DFT results

DFT-r2SCAN run on BaCuTeO6 (#163) finished: density of states within about 0.4 eV of the Fermi level = 0.467 states/eV per atom, energy relative to the P312 order = -0.755 meV/atom
DFT-PBEsol run on Fe-Ir compound Fe3Ir5 (#10) finished: density of states within about 0.4 eV of the Fermi level = 1.016 states/eV per atom, largest spin moment on one atom = 2.237 μB
DFT (LDA) run on silver gold indium telluride (AgAuIn2Te8) (#2) finished: density of states within about 0.4 eV of the Fermi level = 0.512 states/eV per atom
DFT (LDA) run on Cu3AsSeS3 (#38) finished: density of states within about 0.4 eV of the Fermi level = 0.280 states/eV per atom
rev-vdW-DF2 run on Mo3ReSe4Te4 (Pm), +1% uniaxial strain along [010] finished: density of states within about 0.4 eV of the Fermi level = 0.294 states/eV per atom, energy relative to the unstrained cell = 0.974 meV/atom, uniaxial stress, positive in tension = 1.104 GPa
WC run on InGa2Sb3N6 (Amm2) finished: density of states within about 0.4 eV of the Fermi level = 0.189 states/eV per atom
DFT (LDA) run on Nb-Co-Zn compound Nb2Co3Zn2 (#166), without spin polarization finished: density of states within about 0.4 eV of the Fermi level = 0.651 states/eV per atom
DFT-PBEsol run on neptunium hydride (NpH3) (#164), +1.2% isotropic strain within the (0001) plane finished: density of states within about 0.4 eV of the Fermi level = 1.125 states/eV per atom, energy relative to the unstrained cell = 1.853 meV/atom, mean in-plane stress, positive in tension = 2.345 GPa
HSE06+D3(BJ) run on NbW3S4Se4 (#187), -2% isotropic strain within the (0001) plane finished: density of states within about 0.4 eV of the Fermi level = 0.187 states/eV per atom
DFT (LDA) run on VPtSe3Te (C2/m) finished: density of states within about 0.4 eV of the Fermi level = 0.624 states/eV per atom, spin polarisation near the Fermi level = 41.26 %, largest spin moment on one atom = 1.222 μB
DFT-HSE06 run on Fe-Co-Pd compound FeCo3Pd (#1), chemically ordered, Cm finished: density of states within about 0.4 eV of the Fermi level = 0.341 states/eV per atom, spin polarisation near the Fermi level = -41.14 %, largest spin moment on one atom = 3.313 μB
TM run on WNbSeTe3 (#156) finished: density of states within about 0.4 eV of the Fermi level = 0.497 states/eV per atom
WC run on Ni2Ir2GeSi (P4/mmm) finished: density of states within about 0.4 eV of the Fermi level = 0.665 states/eV per atom
DFT-PBEsol run on Pd-Sn compound Pd2Sn (#36) finished: density of states within about 0.4 eV of the Fermi level = 0.412 states/eV per atom, shear modulus (Hill average) = 39.81 GPa, Young's modulus (Hill average) = 109.8 GPa, Poisson's ratio (Hill average) = 0.379, longitudinal speed of sound in a polycrystal = 4.328 km/s, transverse speed of sound in a polycrystal = 1.908 km/s
DFT (LDA) run on Hf-Ru compound Hf15Ru (#221) finished: density of states within about 0.4 eV of the Fermi level = 1.379 states/eV per atom
HLE17 run on Ba3Fe2GeO9 (#164), same cell size and shape as Ba3Fe2SnO9 finished: density of states within about 0.4 eV of the Fermi level = 0.360 states/eV per atom, spin polarisation near the Fermi level = -43.29 %, largest spin moment on one atom = 3.651 μB
DFT-PBEsol run on iron nickel germanide (Fe2Ni3Ge) (#164) (remark: doubtful: the cells may differ in a second way, such as a distortion that only some of them made, so their differences needn't come from the stated change) finished: density of states within about 0.4 eV of the Fermi level = 0.850 states/eV per atom, spin polarisation near the Fermi level = -38.61 %, largest spin moment on one atom = 2.654 μB
GFN1-xTB (tight binding) run on platinum palladium selenide (Pt3PdSe8) (#10) finished: density of states within about 0.4 eV of the Fermi level = 0.189 states/eV per atom
r2SCAN+rVV10 run on TaWS2Te2 (#156), -3.6% isotropic strain within the (0001) plane (remark: doubtful: the average over energy may be far from the value at the Fermi level itself, and can even change the other way) finished: density of states within about 0.4 eV of the Fermi level = 0.488 states/eV per atom
rev-vdW-DF2 run on Ti4Se5S3 (#6) finished: density of states within about 0.4 eV of the Fermi level = 0.314 states/eV per atom
DFT-PBEsol run on Cu2GaBSe4 (#40) finished: density of states within about 0.4 eV of the Fermi level = 0.109 states/eV per atom
SOGGA run on tantalum tungsten boride (Ta3WB4) (#8), chemically ordered, Cm finished: density of states within about 0.4 eV of the Fermi level = 0.283 states/eV per atom
r2SCAN+D3(BJ) run on TaW3Se8 (Imm2), +1.5% uniaxial strain along [100] finished: density of states within about 0.4 eV of the Fermi level = 0.250 states/eV per atom, energy relative to the unstrained cell = 2.452 meV/atom, uniaxial stress, positive in tension = 2.587 GPa
DFT-PBEsol run on Sb7GaP2As6 (#25) finished: density of states within about 0.4 eV of the Fermi level = 0.391 states/eV per atom